Simulation summary

At the r2SCAN+rVV10 level, ArTl2ThN2 (R-3m, #166) shows a magnetization M of 0.00 μB per atom. At the r2SCAN level, Ti2Fe3OsSi2 (R3m) shows a magnetization M of 0.00 μB per atom.